DFT results

* HgGeSe (space group C2/m), (100) surface, ending in Hg over Hg and, on the other side, ending in Ge over Se: r2SCAN+rVV10 azimuthally averaged mean surface stress (tensile > 0) -0.1 N/m
* tetragonal Fe2La2SrO7(102) (space group I4mm, No. 107), outermost layer FeO2, subsurface FeO2 and La and, on the other side, outermost layer Sr, subsurface O: r2SCAN+U azimuthally averaged mean surface stress (tensile > 0) 0.9 N/m
* cubic Ta2Ca2O6F(331) (space group Fd-3m, No. 227), outermost layer a half layer of O, subsurface O: r2SCAN azimuthally averaged mean surface stress (tensile > 0) 1.2 N/m
* trigonal Fe3LaBa2O9(10-11) (space group P-3m1, No. 164), outermost layer a half layer of FeO2, subsurface Ba and, on the other side, outermost layer a half layer of FeO2, subsurface LaO, FeO2 and BaO: r2SCAN azimuthally averaged mean surface stress (tensile > 0) -0.5 N/m